DFT results

HISS run on Mg2WRh3 (P4/mmm), neutral missing Mg atom, 24-atom cell finished: average DOS within approximately ±0.4 eV of the Fermi level = 0.488 states/eV per atom
r2SCAN+rVV10 run on V3C (010) (Pnma), 9.8 Å film finished: surface energy σ = 3.56 J/m²
HSE06+D3 run on YInSe2S (Cm) finished: theoretical bandgap = 1.38 eV
PBEsol run on Cd5Zn3Se6Te2 (R3m), In substituting for Zn (site 1 of 3), 1 in 9 (remark: doubtful: it relaxed to a cell whose proportions differ from the given one's by over 8%) finished: theoretical energy separation between the highest filled and lowest empty states = 0.000 eV
HSE06 run on Hf3Ge2 (101) (P4/mbm), 4.9 Å film (remark: doubtful: it includes the strain energy of another functional's geometry) finished: surface energy σ = 2.23 J/m²
SevenNet-0+D3(BJ) (machine-learned potential) run on Na5HCl3F (Cm) finished: G_Hill = 15.35 GPa, E_Hill = 38.72 GPa, max. Γ phonon freq. (computed cell) = 694.8 cm-1, enthalpy of mixing ΔH_mix from the C2/m end members Na5HF4 and Na5HCl4 = 33.48 meV atom⁻¹, Poisson's ratio (Voigt–Reuss–Hill average) = 0.261, aggregate compressional wave velocity VP = 4.700 km/s
HSE12s run on Sc2Te (100) (C2/m), 22.5 Å film (remark: doubtful: it includes the strain energy of another functional's geometry) finished: surface energy σ = 0.61 J/m²
PBEsol run on L12 PtCu3 finished: average DOS within approximately ±0.4 eV of the Fermi level = 0.502 states/eV per atom
BLYP+D3(BJ) run on CsLiTeBr4Cl2 (C2) finished: formation energy from the elements = -1.43 eV per atom
r2SCAN+D3(BJ) run on Sb2S3 (P-1), Se on the S site (site 1 of 6), 1 in 24 finished: ΔE_sub = 0.24 eV
r2SCAN run on Mg2RuH6 (Fm-3m), (111) surface, 15.2 Å film finished: theoretical bandgap = 3.49 eV
rev-vdW-DF2 run on LaPtGe3 (P2/m) (remark: doubtful: it includes the strain energy of another functional's geometry) finished: formation energy from the elements = -0.67 eV per atom
HSE06 run on Fe4NiGa2 (R-3m), neutral C in an interstitial position, 28-atom cell, from the pure elements (remark: doubtful: it includes the strain energy of another functional's geometry) finished: formation enthalpy = 2.14 eV
HSE06 run on In5S7 (C2/m), (110) surface, 7.2 Å film finished: theoretical min. direct gap = 0.353 eV
r2SCAN+rVV10 run on ordered Mg0.25Cd0.75S0.5Se0.5 (Amm2), neutral Se on the S site (next to 4 Cd), 32-atom cell finished: theoretical max. energy gap near EF = 1.613 eV, theoretical energy separation between the highest filled and lowest empty states = 1.613 eV
HSE06 run on Rb2AgPS4 (P-1), (100) surface, 11.5 Å film finished: electron affinity (EA) = 1.37 eV